Computed values

1. uranium oxide selenide (UOSe) in P4/nmm, (103)-oriented surface, Se termination above U: DFT-r2SCAN local magnetic moment of the topmost U atoms 1.56 Bohr magnetons
2. barium zinc tin sulfide BaZnSnS4 in Fdd2, Sn on the Zn site (SnZn), 16b site (0.11, 0.12, 0.75), under growth conditions most favorable to the defect: r2SCAN+rVV10 with HSE06 band edges (remark: further charges may be stable) E_form (E_F at midgap) 0.91 eV